Computed values

* orthorhombic Hg2Mg2Ag2Tl3NaS10 (space group C222, No. 21): r²SCAN bulk modulus B0 52 GPa
* triclinic Mn4H17P9O23 (space group P1, No. 1): r2SCAN+U+rVV10 bulk modulus B0 15 GPa
* tetragonal cadmium diarsenide (space group I4_122, No. 98): r2SCAN+rVV10 bulk modulus B0 48 GPa
* GaCsSe2-mC64 (space group C2/c, No. 15): r²SCAN bulk modulus B0 25 GPa
* monoclinic selenious anhydride (space group P2_1, No. 4): r2SCAN+rVV10 bulk modulus B0 24 GPa
* cubic OsRuHf2 (space group Fm-3m, No. 225): r²SCAN bulk modulus B0 222 GPa
* tetragonal Sc35GeN32 (space group P4/mmm, No. 123): r²SCAN bulk modulus B0 190 GPa
* hexagonal Ge2MoN4 (space group P6_3/mmc, No. 194): r²SCAN bulk modulus B0 101 GPa
* BaCdO2 (space group P3221): r²SCAN bulk modulus B0 75 GPa
* WPt3 (space group Pmmn): r²SCAN bulk modulus B0 307 GPa
* Y4Zr5W2C8 (space group C2/m): r²SCAN bulk modulus B0 125 GPa
* cubic GdNaRb2H6 (space group Fm-3m, No. 225): r²SCAN bulk modulus B0 19 GPa
* palmierite-type Nb2Ba3O8 (space group R-3m, No. 166): r²SCAN bulk modulus B0 74 GPa
* tetragonal Ga2RhHf5 (space group I4/mcm, No. 140): r²SCAN bulk modulus B0 125 GPa
* hexagonal TbHSe (space group P-6m2, No. 187): r²SCAN bulk modulus B0 89 GPa
* monoclinic Th3GaIn2CsTe3 (space group Cm, No. 8): r2SCAN+rVV10 bulk modulus B0 37 GPa